DFT results

Formula & Space group & Case & Functional & Result \\
\hline
GaAl$_{3}$Sb$_{2}$As$_{2}$ & Cmm2 & (001) plane strained biaxially by +3.6% & PBEsol & first-shell Sb bond distance (max.) 2.661 Å; ε$_{⊥}$ (normal to the (001) plane) -3.678 % \\
Ni$_{2}$InSb (nickel indium antimonide) & P2$_{1}$ & at p = 3 GPa & PBEsol & first-shell Sb bond distance (max.) 2.760 Å; volumetric strain -3.430 % \\
Al$_{5}$PAs$_{2}$Sb$_{2}$ & Cm & -1.2% [001] uniaxial strain & PBE & first-shell Sb bond distance (max.) 2.662 Å; average Poisson strain 0.250 % \\
Sb$_{2}$Se$_{3}$ (antimony selenide) & Pnma & +0.75% [010] uniaxial strain & PBE+D3(BJ) & first-shell Sb bond distance (max.) 3.112 Å; average Poisson strain -0.249 % \\
ZnMnSb$_{2}$O$_{7}$ & C2 & -1.6% [010] uniaxial strain & PBE & first-shell Sb bond distance (max.) 2.100 Å; average Poisson strain 0.471 % \\
KSbO3 & Pnma & -2.4% biaxial strain in the (100) plane & PBEsol & first-shell Sb bond distance (max.) 1.984 Å; ε$_{⊥}$ (normal to the (100) plane) 1.266 % \\
Sn$_{5}$SbAs$_{6}$ & Cm & (100) plane strained biaxially by -0.5% & PBE & first-shell Sb bond distance (max.) 2.801 Å; ε$_{⊥}$ (normal to the (100) plane) 0.461 % \\
indium antimonide-IV & Cmcm & +0.8% [001] uniaxial strain & PBEsol & first-shell Sb bond distance (max.) 3.684 Å; average Poisson strain -0.129 % \\